{"compound": "CsCdAsSe3", "space_group": "P21/c", "method": "r2SCAN+rVV10 shifted to the HSE06 gap", "refractive index at long wavelengths": 2.35, "electronic permittivity": 5.54, "refractive index at 589 nm": 2.54, "birefringence at long wavelengths": 0.208, "birefringence at 589 nm": 0.294, "Abbe number": 7.9}
{"compound": "monoclinic MnTlSbS₃", "space_group": "P2₁/m", "method": "r2SCAN+rVV10 shifted to the HSE06 gap", "refractive index at long wavelengths": 2.84, "electronic permittivity": 8.04, "refractive index at 589 nm": 3.31, "birefringence at long wavelengths": 0.430, "birefringence at 589 nm": 0.524, "onset of direct absorption at 1 per μm [eV]": 2.13}
{"compound": "B-Nb₂O₅", "space_group": "C2/c", "experiment": "refractive index 2.64 (B, at 632.8 nm)", "method": "r2SCAN shifted to the HSE06 gap", "refractive index at long wavelengths": 2.30, "electronic permittivity": 5.29, "refractive index at 589 nm": 2.38, "birefringence at long wavelengths": 0.180, "birefringence at 589 nm": 0.213, "Abbe number": 22}
{"compound": "Pb2CuNpO6", "space_group": "C2/m", "method": "r2SCAN shifted to the HSE06 gap", "refractive index at long wavelengths": 2.39, "electronic permittivity": 5.70, "refractive index at 589 nm": 2.50, "birefringence at long wavelengths": 0.039, "birefringence at 589 nm": 0.078, "Abbe number": 16}
{"compound": "triclinic MoSn₂KF₈", "space_group": "P1̄", "method": "r2SCAN+U shifted to the HSE06 gap", "refractive index at long wavelengths": 1.76, "electronic permittivity": 3.10, "refractive index at 589 nm": 1.83, "birefringence at long wavelengths": 0.208, "birefringence at 589 nm": 0.290, "Abbe number": 15}
{"compound": "Cu2Mg3(PO4)3", "space_group": "C2/c", "method": "r2SCAN shifted to the HSE06 gap", "refractive index at long wavelengths": 1.69, "electronic permittivity": 2.86, "refractive index at 589 nm": 1.72, "birefringence at long wavelengths": 0.055, "birefringence at 589 nm": 0.069, "onset of direct absorption at 1 per μm [eV]": 2.40}
{"compound": "triclinic C₆H₁₄N₂O₂Si", "space_group": "P1̄", "method": "r2SCAN+rVV10 shifted to the HSE06 gap", "refractive index at long wavelengths": 1.59, "electronic permittivity": 2.52, "refractive index at 589 nm": 1.61, "birefringence at long wavelengths": 0.165, "birefringence at 589 nm": 0.179, "Abbe number": 46}
{"compound": "monoclinic PuSc₂Tl₃S₆", "space_group": "C2/m", "method": "r2SCAN shifted to the HSE06 gap", "refractive index at long wavelengths": 2.67, "electronic permittivity": 7.12, "refractive index at 589 nm": 2.93, "birefringence at long wavelengths": 0.033, "birefringence at 589 nm": 0.048, "onset of direct absorption at 1 per μm [eV]": 2.34}
{"compound": "orthorhombic AgCsBr₂", "space_group": "Cmcm", "method": "r2SCAN+rVV10 shifted to the HSE06 gap", "refractive index at long wavelengths": 1.87, "electronic permittivity": 3.49, "refractive index at 589 nm": 1.91, "birefringence at long wavelengths": 0.017, "birefringence at 589 nm": 0.019, "Abbe number": 26}
{"compound": "monoclinic Ru₂NaK₃O₈", "space_group": "C2/c", "method": "r2SCAN shifted to the HSE06 gap", "refractive index at long wavelengths": 1.91, "electronic permittivity": 3.65, "refractive index at 589 nm": 2.00, "birefringence at long wavelengths": 0.043, "birefringence at 589 nm": 0.043, "onset of direct absorption at 1 per μm [eV]": 2.68}
{"compound": "triclinic C₁₆H₁₂O₅S", "space_group": "P1̄", "method": "r2SCAN+rVV10 shifted to the HSE06 gap", "refractive index at long wavelengths": 1.80, "electronic permittivity": 3.25, "refractive index at 589 nm": 1.86, "birefringence at long wavelengths": 0.282, "birefringence at 589 nm": 0.334, "Abbe number": 18}
{"compound": "triclinic OsCsHCl₆", "space_group": "P1̄", "method": "r2SCAN+rVV10 shifted to the HSE06 gap", "refractive index at long wavelengths": 2.00, "electronic permittivity": 3.98, "refractive index at 589 nm": 2.10, "birefringence at long wavelengths": 0.205, "birefringence at 589 nm": 0.177, "onset of direct absorption at 1 per μm [eV]": 1.67}
{"compound": "orthorhombic InHgBiS₄", "space_group": "Imma", "method": "r2SCAN+rVV10 shifted to the HSE06 gap", "refractive index at long wavelengths": 2.92, "electronic permittivity": 8.50, "refractive index at 589 nm": 3.43, "birefringence at long wavelengths": 0.067, "birefringence at 589 nm": 0.183, "onset of direct absorption at 1 per μm [eV]": 1.96}
{"compound": "NaLiSnO3", "space_group": "C2/m", "method": "r2SCAN shifted to the HSE06 gap", "refractive index at long wavelengths": 1.78, "electronic permittivity": 3.17, "refractive index at 589 nm": 1.81, "birefringence at long wavelengths": 0.049, "birefringence at 589 nm": 0.053, "Abbe number": 41}
{"compound": "rhombohedral SnMgTl₂O₆", "space_group": "R3", "method": "r2SCAN shifted to the HSE06 gap", "refractive index at long wavelengths": 2.20, "electronic permittivity": 4.86, "refractive index at 589 nm": 2.38, "birefringence at long wavelengths": 0.125, "birefringence at 589 nm": 0.115, "onset of direct absorption at 1 per μm [eV]": 2.38}
{"compound": "CdS", "space_group": "I4/m", "experiment": "CdS (P63mc): electronic permittivity 5.38, size of the birefringence 0.017 (single crystal, at 1400 nm); CdS (phase not stated): refractive index 2.5 (average index, visible)", "method": "r2SCAN+rVV10 shifted to the HSE06 gap", "refractive index at long wavelengths": 2.14, "electronic permittivity": 4.59, "refractive index at 589 nm": 2.29, "birefringence at long wavelengths": 0.008, "birefringence at 589 nm": 0.026, "onset of direct absorption at 1 per μm [eV]": 2.40}
{"compound": "orthorhombic SnCa₂O₄", "space_group": "Imma", "method": "r2SCAN shifted to the HSE06 gap", "refractive index at long wavelengths": 1.81, "electronic permittivity": 3.27, "refractive index at 589 nm": 1.84, "birefringence at long wavelengths": 0.041, "birefringence at 589 nm": 0.044, "Abbe number": 36}
{"compound": "Zr2FeNiSb2", "space_group": "R3m", "method": "r2SCAN shifted to the HSE06 gap", "refractive index at long wavelengths": 4.13, "electronic permittivity": 17.1, "refractive index at 589 nm": 6.16, "birefringence at long wavelengths": 0.044, "birefringence at 589 nm": 0.134, "onset of direct absorption at 1 per μm [eV]": 1.67}
{"compound": "B2 RbI", "experiment": "RbI (Fm-3m): refractive index 1.647 (single crystal, at 589 nm, 298 K), electronic permittivity 2.58 (290 K)", "method": "r2SCAN shifted to the HSE06 gap with spin–orbit coupling", "refractive index at long wavelengths": 1.82, "electronic permittivity": 3.30, "refractive index at 589 nm": 1.86, "Abbe number": 26, "onset of direct absorption at 1 per μm [eV]": 4.54, "computed onset above band gap [eV]": 0.06}
{"compound": "orthorhombic BiSr₂NaS₄", "space_group": "Imma", "method": "r2SCAN shifted to the HSE06 gap with spin–orbit coupling", "refractive index at long wavelengths": 2.56, "electronic permittivity": 6.57, "refractive index at 589 nm": 2.95, "birefringence at long wavelengths": 0.141, "birefringence at 589 nm": 0.327, "onset of direct absorption at 1 per μm [eV]": 2.18}
{"compound": "RbMnSbCl6", "space_group": "P312", "method": "r2SCAN+U+rVV10 shifted to the HSE06 gap", "refractive index at long wavelengths": 1.85, "electronic permittivity": 3.44, "refractive index at 589 nm": 1.92, "birefringence at long wavelengths": 0.043, "birefringence at 589 nm": 0.052, "Abbe number": 18}
{"compound": "orthorhombic HfSr₂O₄", "space_group": "Pbam", "method": "r2SCAN shifted to the HSE06 gap", "refractive index at long wavelengths": 1.89, "electronic permittivity": 3.59, "refractive index at 589 nm": 1.92, "birefringence at long wavelengths": 0.044, "birefringence at 589 nm": 0.048, "Abbe number": 44}
{"compound": "orthorhombic GaCsO₂", "space_group": "Pbca", "method": "r2SCAN shifted to the HSE06 gap", "refractive index at long wavelengths": 1.78, "electronic permittivity": 3.17, "refractive index at 589 nm": 1.81, "birefringence at long wavelengths": 0.004, "birefringence at 589 nm": 0.004, "Abbe number": 42}
{"compound": "trigonal HoBaIO₆", "space_group": "P312", "method": "r2SCAN shifted to the HSE06 gap", "refractive index at long wavelengths": 1.77, "electronic permittivity": 3.14, "refractive index at 589 nm": 1.80, "birefringence at long wavelengths": 0.052, "birefringence at 589 nm": 0.056, "Abbe number": 43}